First-principles data

We ran DFT-r2SCAN on the (100) facet of Ga₂Mn (space group P4/mmm, No. 123) and found that its ΔE_ads of undissociated H₂O at the r²SCAN level is -0.29 eV.
When the (221) facet of Zr₂ScSi₂ (space group P4/mbm, No. 127) is calculated with DFT-r2SCAN, the specific surface energy is 1.89 J/m².
When Al₂₄Ga₇BiN₃₂ (space group Cm, No. 8) is calculated with HSE06 with spin-orbit coupling, the proportion of Rashba-type spin texture at the CB edge calculated with HSE06 is 64 %, the single-axis share of the spin texture at the conduction band minimum in HSE06 is 98 %, the overall weight of one spin axis in the CB-edge spin texture with the HSE06 hybrid functional is 63 %, the HSE06 VBM valley splitting is 0.000 meV and the HSE06 lowest direct band gap minus fundamental band gap, both including spin–orbit coupling is 0.05 eV.
When AlCuTi (space group Imma, No. 74) is calculated with DFT-PBEsol, the ρ is 5.39 g cm⁻³, the energy relative to competing phases is 29 meV atom⁻¹ and the density of states at the Fermi energy is 0.78 per eV per atom.
We ran r2SCAN+rVV10 on the (100) facet of Sr₃Ge₂Se₇ (space group P2₁/c, No. 14) and found that its ionisation energy is 5.44 eV.
When Zr3TlC (space group Pm-3m) is calculated with DFT-r2SCAN, the incompressibility is 140 GPa.
We ran DFT-r2SCAN on Cr4Al (space group I4/m) and found that its ρ is 5.92 g cm⁻³, its energy relative to competing phases is -21 meV atom⁻¹ and its E_coh is 3.61 eV atom⁻¹.
We ran the study of a defect (r2SCAN, along one configuration coordinate) on Cr on Si's site in 3C-SiC (space group F-43m) and found that its full width at half-maximum (FWHM) of the defect-related PL band at 300 K is 0.43 eV and its Huang-Rhys factor of the defect is 3.7.
When Pd₆CrTe₂ (space group I4mm, No. 107) is calculated with DFT-r2SCAN, the V/N is 18.4 Å³ per atom.
We ran Boltzmann equation in PET-MAD, on a structure that the potential relaxed and DFT didn't on GaNaTe₂ (space group I4/mcm, No. 140) (temperature: 300) and found that its average lattice thermal conductivity at 300 K from the Boltzmann transport equation with a machine-learned potential is 0.93 W m⁻¹ K⁻¹, its MLIP-BTE lattice thermal conductivity κL in the best-conducting direction at 300 K is 1.81 W m⁻¹ K⁻¹, its lowest directional lattice thermal conductivity at 300 K from the Boltzmann transport equation with a machine-learning interatomic potential is 0.50 W m⁻¹ K⁻¹, its lattice thermal conductivity anisotropy ratio κ_max/κ_min at 300 K (BTE, machine-learned potential) is 3.64, its orientation-averaged phonon thermal conductivity at 300 K excluding phonon-isotope scattering (BTE with MLIP force constants) is 0.96 W m⁻¹ K⁻¹ and its mode-averaged relative phonon linewidth ⟨Γ/ω⟩ (MLFF + BTE, 300 K) is 5.50 %.
When a neutral Ba vacancy in BaPt3Ga2 (space group P6/mmm) is calculated with DFT-r2SCAN, the net moment change per monovacancy (ΔM_vac) is 0.00 Bohr magnetons.
When the (010) surface of AgZnGaS3 (space group Cm) is calculated with DFT-r2SCAN, the ionisation energy is 6.12 eV.